DFT results

Formula, Space group, System, Method, Result
Ta2B0.5Co0.5, I4/mcm, disordered solid solution, DFT (r2SCAN), "alloy formation energy relative to the end members 48.6 meV per atom; Ω (regular solution model) 0.583 eV per shared site; density 15.16 g/cm3; deviation from Vegard's law, (V − V_Vegard)/V_Vegard 0.5 %"
BaAu2InSn, P4/nmm, "(112) surface, AuIn termination above Ba2Au2Sn2", DFT (r2SCAN), γ_surf 0.60 J/m^2
ordered CdSe0.5S0.5, P-4m2, F_S, hybrid DFT (HSE06), E(+1/0) - E_VBM 1.74 eV; E_CBM - E(+1/0) 0.02 eV
BaAu2Se2, I4_1/amd, "(110) surface, a half layer of Au termination above BaSe2", r2SCAN+rVV10, γ_surf 0.54 J/m^2